Calculated properties

Q: What does RPBE give for the (112) surface of Ni2IrZn2 [C2/m]?
A: The RPBE-calculated carbon adsorption energy ΔE_C* is 2.12 eV.

Q: What does RPBE give for a (101̄2)-oriented PbAgHo surface [P6₃mc]?
A: The RPBE-calculated carbon adsorption energy ΔE_C* is 2.77 eV.

Task: estimate the RPBE result for a (110)-oriented Ni₅Mn₄Sb₄ surface [P4̄3m].
Answer: RPBE-calculated carbon adsorption energy ΔE_C* 1.96 eV, RPBE-calculated oxygen adsorption energy ΔE_O* -0.23 eV and ΔE_C* − ΔE_O* (RPBE) 2.19 eV

Q: What does RPBE give for a (101̄0)-oriented PtB surface [P3̄m1]?
A: The RPBE-calculated carbon adsorption energy ΔE_C* is 2.28 eV, the *CH₃ adsorption energy ΔE from RPBE is 0.19 eV and the relative adsorption energy Ead(C) − Ead(CH₃) at the RPBE level is 2.09 eV.

Q: What does RPBE give for a (001)-oriented Sn₂CuMn₄Sb₂ surface [Pmm2]?
A: The RPBE-calculated carbon adsorption energy ΔE_C* is 2.67 eV, the *CO adsorption energy ΔE from RPBE is -1.06 eV and the relative adsorption energy Ead(C) − Ead(CO) at the RPBE level is 3.73 eV.

Q: What does RPBE give for a (112̄0)-oriented RhMgTb surface [P6̄2m]?
A: The RPBE-calculated carbon adsorption energy ΔE_C* is 2.22 eV.

Task: estimate the RPBE result for a (100)-oriented PdAsSe surface [P2₁3].
Answer: RPBE-calculated carbon adsorption energy ΔE_C* 4.27 eV, *CH₃ adsorption energy ΔE from RPBE 0.67 eV and relative adsorption energy Ead(C) − Ead(CH₃) at the RPBE level 3.60 eV

Q: What does RPBE give for a (101̄1)-oriented Pt₂YB surface [P6₂22]?
A: The RPBE-calculated carbon adsorption energy ΔE_C* is 2.22 eV, the *CH₃ adsorption energy ΔE from RPBE is 0.24 eV and the relative adsorption energy Ead(C) − Ead(CH₃) at the RPBE level is 1.98 eV.

Q: What does RPBE give for a (001)-oriented NiSmSb₂ surface [P4/nmm]?
A: The RPBE-calculated carbon adsorption energy ΔE_C* is 3.79 eV, the *CH₃ adsorption energy ΔE from RPBE is 0.86 eV and the relative adsorption energy Ead(C) − Ead(CH₃) at the RPBE level is 2.93 eV.

Q: What does RPBE give for a (101̄0)-oriented Sn₂AuPd surface [P3̄m1]?
A: The RPBE-calculated carbon adsorption energy ΔE_C* is 4.21 eV, the *CH₃ adsorption energy ΔE from RPBE is 0.85 eV and the relative adsorption energy Ead(C) − Ead(CH₃) at the RPBE level is 3.35 eV.

Task: estimate the RPBE result for a (001)-oriented monoclinic Pt₂LaGe₂ surface [P2₁/c].
Answer: RPBE-calculated carbon adsorption energy ΔE_C* 2.91 eV, *CH₃ adsorption energy ΔE from RPBE 0.91 eV and relative adsorption energy Ead(C) − Ead(CH₃) at the RPBE level 2.00 eV

Q: What does RPBE give for a (101̄2)-oriented Pb₂AgCuNd₂ surface [P3m1] (remark: relaxed again to a volume 9% larger than its try's)?
A: The RPBE-calculated carbon adsorption energy ΔE_C* is 2.53 eV.

Q: What does RPBE give for a (310)-oriented Ni₇Sb₂ surface [C2/m]?
A: The RPBE-calculated carbon adsorption energy ΔE_C* is 1.77 eV, the RPBE-calculated oxygen adsorption energy ΔE_O* is 0.30 eV and the ΔE_C* − ΔE_O* (RPBE) is 1.47 eV.

Task: estimate the RPBE result for the (110) surface of SmPd4In3 [Im-3m].
Answer: RPBE-calculated carbon adsorption energy ΔE_C* 3.56 eV, *CH₃ adsorption energy ΔE from RPBE 0.95 eV and relative adsorption energy Ead(C) − Ead(CH₃) at the RPBE level 2.62 eV

Task: estimate the RPBE result for a (103)-oriented ThCr2Si2-type Ni₂SmAs₂ surface.
Answer: RPBE-calculated carbon adsorption energy ΔE_C* 3.09 eV, RPBE-calculated oxygen adsorption energy ΔE_O* 0.05 eV and ΔE_C* − ΔE_O* (RPBE) 3.04 eV

Task: estimate the RPBE result for a (201)-oriented InRh₂Zr₂ surface [P4/mbm].
Answer: RPBE-calculated carbon adsorption energy ΔE_C* 1.86 eV